compound	space group	case	method	remark	result	observed
Cu6Ge	R-3	-	r2SCAN	-	density 9.03 g/cm³; energy above competing phases 5 meV/atom; cohesive energy 3.88 eV/atom; states at Fermi level 0.23 per eV per atom	-
Hg2Ag2Zr15Sb	R-3c	-	r2SCAN+rVV10	-	density 8.19 g/cm³; energy above competing phases 30 meV/atom; cohesive energy 5.23 eV/atom; states at Fermi level 0.60 per eV per atom	-
TlSmSe2	R-3m	-	r2SCAN	4f moments left out	net magnetic moment 0.00 μB per atom	-
Al2CuPS2	I-4m2	-	derived from HSE06, and from the study of doping limits (r2SCAN, against HSE06's band edges)	-	span between the two doping limits 1.17 eV	-
Mo2Al4O9	P-3c1	-	r2SCAN	-	formation energy -2.80 eV per atom	-
Ni4Mg18Li17	I4/mmm	-	PBEsol	-	net magnetic moment 0.00 μB per atom	-
AlCdCaSiAs	P3m1	-	DD-RSH-CAM with spin-orbit coupling	-	calculated excess of the least direct gap over the band gap by DD-RSH-CAM 0.35 eV	-
TiSr2GeO6(001) surface	P4/mmm	alternative slab cut	r2SCAN	-	surface energy 1.37 J/m²	-
LaNa3O3	R-3	-	r2SCAN+rVV10	-	shear modulus 35 GPa; Young's modulus 89 GPa	-
TaTi7Mn4Ni4O24	R3	neutral V_{O} center	r2SCAN	-	change of the net moment by a vacancy 0.00 μB	-
Cd2Sr3As2Se2	R-3m	-	r2SCAN+rVV10	-	density 5.31 g/cm³; energy above competing phases 2 meV/atom; cohesive energy 3.72 eV/atom	-
ZnO	P42/mnm	-	HSE06	-	formation energy -1.52 eV per atom	ZnO (wurtzite, P63mc): formation enthalpy -350.5 kJ/mol (298.15 K)
LiCu15Zn8Sn8OTe7Se24	P1	-	HSEsol	-	volume 23.7 Å³ per atom	-
Pb2Zr7C6	P-3m1	-	r2SCAN	-	density 7.84 g/cm³; energy above competing phases 45 meV/atom; cohesive energy 6.93 eV/atom; states at Fermi level 0.23 per eV per atom	-
Cd2AgTlS4	P222_1	-	r2SCAN+rVV10	-	formation energy -0.49 eV per atom	-
Cu3HfTa3O12	R-3	neutral O vacancy	r2SCAN	-	change of the net moment by a vacancy -2 μB	-